At the HSE06 on r²SCAN geometries level, an In atom (bonded to 5 O; to 6 O without the defect; 2.11 Å from the defect) at an O vacancy with one H 2.8 Å away (charge -1; as H on metal; the missing O was bonded to 4 In; the metals nearest to the vacant site are In at 1.8 Å, In at 2.1 Å, In at 2.1 Å, In at 2.6 Å and In at 3.7 Å) in In2O3 in the amorphous phase (remark: such values missed their lab check, which had only other elements; a learned potential made the glass; it may ionize in a larger cell; metals trap two of the electrons, and in HSE06 such forms are almost never as stable as charge +1) shows a ¹¹⁵In quadrupolar coupling constant C_Q of 297 MHz.
According to HSE06 on r²SCAN geometries, an In atom (with a share of the trapped electrons; neighbours O at 2.12, 2.25, 2.27 and 2.29 Å; nearest metal Ga at 2.75 Å; 1.97 Å from the defect) at an O vacancy holding one H (charge -1; as H on metal; the missing O was bonded to 2 In and 1 Ga; nearest metals Ga at 1.5 Å, In at 2.0 Å, In at 2.6 Å, In at 3.2 Å and Ga at 3.2 Å) in amorphous In-Ga oxide (In:Ga = 2:1) (remark: such values missed their lab check, which had only other elements; a learned potential made the glass; it may ionize in a larger cell; metals trap two of the electrons, and in HSE06 such forms are almost never as stable as charge +1) has a ¹¹⁵In quadrupolar coupling constant C_Q of -138 MHz and a quadrupolar asymmetry parameter ηQ of 0.37.